Simulation summary

- L21 InAu2Zr: HSE06 density of states within about 0.4 eV of the Fermi level 0.274 states/eV per atom
- VNb8Be6 in Pm, monoclinic, far pair: OFR2 density of states within about 0.4 eV of the Fermi level 0.970 states/eV per atom
- Cu6AgIr in P4/mmm, tetragonal: r2SCAN+SOC density of states within about 0.4 eV of the Fermi level 0.561 states/eV per atom
- Co4Pt5Zn in P4/mmm: r2SCAN density of states within about 0.4 eV of the Fermi level 0.736 states/eV per atom, spin polarisation near the Fermi level -61.10 %, largest spin moment on one atom 2.143 μB
- InY3N2 in P6_3/mmc, hexagonal, substitutional bismuth on the yttrium site (BiY) (3-fold site), 1 in 18: r2SCAN+SOC density of states within about 0.4 eV of the Fermi level 0.298 states/eV per atom
- Au3CuNi2Pt6Co4 in P1, triclinic: HSE06 density of states within about 0.4 eV of the Fermi level 0.301 states/eV per atom, spin polarisation near the Fermi level -18.58 %, largest spin moment on one atom 2.284 μB
- WNbTe4 in P-3m1, trigonal, substitutional indium on the tungsten site (InW), 1 in 6: r2SCAN-L density of states within about 0.4 eV of the Fermi level 0.670 states/eV per atom
- SnSi6C4Ge3 in P1, triclinic: LDA density of states within about 0.4 eV of the Fermi level 0.145 states/eV per atom
- Al3Cu2 in P-3m1, trigonal: LDA density of states within about 0.4 eV of the Fermi level 0.265 states/eV per atom
- AlInCu2Pt2Ti2 in P-4m2, tetragonal, neutral copper vacancy defect (VCu), 32-atom cell: r2SCAN density of states within about 0.4 eV of the Fermi level 0.442 states/eV per atom
- InBaP in P4/nmm, tetragonal, neutral indium-on-barium antisite (InBa), 24-atom cell: LDA (remark: doubtful: the average over energy may be far from the value at the Fermi level itself, and can even change the other way) density of states within about 0.4 eV of the Fermi level 0.321 states/eV per atom
- SnAg3Se3 in R-3, rhombohedral, neutral silver-on-tin antisite (AgSn), 28-atom cell: PBEsol density of states within about 0.4 eV of the Fermi level 0.310 states/eV per atom